Simulation summary

Compound; Space group; System; Theory; a-axis length [Å]; Unit cell dimension b [Å]; Lattice parameter c [Å]; Theoretical density [g/cc]; ⟨dNN⟩ [Å]; Minimum first-shell distance around Sc [Å]
monoclinic ScSb₃Se₄TeS; Pm, no. 6; at a pressure of 1.5 GPa; HSE06+D3; 6.946; 3.940; 9.802; 5.647; 2.672; 2.707